Simulation summary

r2SCAN+rVV10 + spin-orbit coupling gives an adatom of H on free-standing monolayer MoS2 (2H) under 4% biaxial tension (remark: a shallow level, mostly set by the cell's size; depends on the cell's size; such values missed their lab check) a (0/+1) thermodynamic transition level above the valence band edge of 0.46 eV, a donor ionization energy (0/+1) of 0.42 eV and a defect level ε(+1/0) with respect to the vacuum level of -5.44 eV.
ωB97X-D3(BJ) gives the product complex of the gas-phase ligand exchange Al(CH3CH(CH3)O)(CH3)2 + AlCl3 → Al(CH3CH(CH3)O)(CH3)Cl + Al(CH3)Cl2 (spin singlet) an Al–C distance (bond formed in the reaction) of 1.93 angstrom and a MBO(Al–C) for the bond formed during the reaction of 1.16.
r2SCAN+rVV10 predicts that Hf on Zr's site in free-standing monolayer 1T-ZrSe2 (remark: not checked against measurements) has a formation energy when neutral (from hcp Hf and hcp Zr) of 0.09 eV.
r2SCAN gives a Zn atom (bonded to 4 O at 1.95 to 2.01 Å) in amorphous In-Ga-Zn oxide (In:Ga:Zn = 1:2:1) (defect-free, quenched sample 4) (remark: such values missed their lab check; a learned potential made the glass) a zinc-67 quadrupolar coupling C_Q of -16.8 MHz and an asymmetry parameter η of the electric field gradient tensor of 0.34.
r2SCAN gives an O atom (neighbours In at 2.10 Å (which has 6 O), In at 2.13 Å (5 O), In at 2.20 Å (6 O), In at 2.48 Å (6 O); 2.49 Å from the defect) at interstitial H (charge -1; as H on metal; nearest metals In at 1.8 Å, In at 2.0 Å, Ga at 2.8 Å, In at 3.0 Å and Ga at 3.7 Å) in amorphous In-Ga oxide (In:Ga = 3:1) (remark: such values missed their lab check; a learned potential made the glass; usually not the lowest form at this charge) a C_Q (e²qQ/h) of ¹⁷O of 3.19 MHz and an asymmetry parameter η of the electric field gradient tensor of 0.65.
r2SCAN+rVV10 gives a slab model of the monoclinic ZrO₂ (-111) surface (P21/c, free-standing, 6 cation layers) (surface cell: 2 × 1, adsorbates: none) (remark: not checked against measurements; the k-mesh can miss a band edge) an ionisation potential averaged over the two faces of 6.85 eV, an EA (average of both surfaces) of 2.96 eV and a theoretical E_gap (counting any surface states) of 3.89 eV.
HSE06-D3(BJ)//r2SCAN+rVV10 with a ωB97M-V cluster correction predicts that the etch step (*Si)(*SiH)2SiH + HF(g) + NH3(g) → (*Si)(*SiH)2SiF + H2(g) + NH3(g) (HF replacing H, with NH3 as the proton's relay) on Si(110) surface with each topmost Si atom bonded to one H atom (cell area 1.25 nm²) (remark: r2SCAN+rVV10 missed its lab check on barriers) has a reaction barrier measured from the adsorbed initial state of 1.05 eV, an E_TS (relative to separated reactants) of 0.24 eV and an activation energy of the reverse reaction starting from the adsorbed products of 1.42 eV.
ωB97M-V/SMD//B3LYP-D4 predicts that the aqueous reaction CH3C(O)OOH + SiH(OH)(SiH3)(OSiH3) → CH3COOH + Si(OH)2(SiH3)(OSiH3) (undissociated molecules at 1 mol/L in pure water, no explicit solvent) (remark: checked against only a few measurements) has a Gibbs free energy change for the reaction at 25 °C of -453.1 kJ/mol and a ΔE_elec of reaction of -460.3 kJ/mol.